DFT results

According to r2SCAN+rVV10, a surface O atom (bonded to Si, and to Sb of the adsorbate; 0.4 Å below the adsorbate-free surface's top heavy atom) beside the adsorbed product of the step O-Sb(OEt)2* + Se(SiMe3)2 → O-Sb(OEt)(Se(SiMe3))* + SiMe3(OEt) (earlier: Sb(OEt)3 binds at O-H and loses OEt as EtOH) on α-cristobalite SiO2(101) with 4.9 single silanols per nm² (coverage 0.61 per nm²) (remark: the product may have lower forms) has an oxygen–silicon bond length of 1.60 Å and an O–Sb bond length to the adsorbate of 1.95 Å.